{"formula": "TS2 structure on the Al–As cleavage pathway of Al(OH)2(H2O)-AsH2 (a molecular model of AlAs) reacting with HF in water", "case": "3 further explicit waters, etchant at 1 mol/L, a path on which the metal first binds the new group; at this point: 2 H transfers", "xc": "B3LYP-D4/C-PCM", "Al–As distance to the leaving group [Å]": 2.474, "magnitude of the imaginary wavenumber [cm^-1]": 1151}